compound & system & functional & remark & result \\
\hline
hydroxylated hexagonal La2O3(0001) (10.0 OH/nm²) & Zr atom (in C6H16N2Zr; bonded to 2 N, and to 3 O of the surface) of the adsorbed product of the step O-H* + O-Zr(NEtMe)3* → (O)2Zr(NEtMe)2* + HNEtMe (earlier: Zr(NEtMe)4 binds at O-H and loses NEtMe as HNEtMe), coverage = 0.83/nm2 & r²SCAN ΔSCF on r²SCAN+rVV10 geometries & not checked against measurements; one of several forms of this termination; the surface is metastable, as it has a lower form; the product may have lower forms; a little less sure, as it converged slowly; less sure for a transition metal in a compound & core-level Zr 3d5/2 binding-energy shift (relative to Zr bonded to 4 N in gaseous Zr(NEtMe)4) -1.46 eV; final-state (screening) part of the Zr 3d5/2 shift (relative to Zr bonded to 4 N in gaseous Zr(NEtMe)4) -0.58 eV \\
ZrO2(-111) (monoclinic, hydroxylated, bridging OH at 4.5 nm⁻²) & surface Zr atom (bonded to 6 O, and to O of the adsorbate; 1.5 Å below the adsorbate-free surface's top heavy atom) beside intact adsorbed tBuCOOH, coverage = 0.75/nm2 & HSE06 ΔSCF on r²SCAN+rVV10 geometries & its lab check passed, but had no case like this; at best metastable, as a reacted form is lower; less sure for a transition metal in a compound & XPS chemical shift of Zr 3d5/2 from the substrate component -0.11 eV \\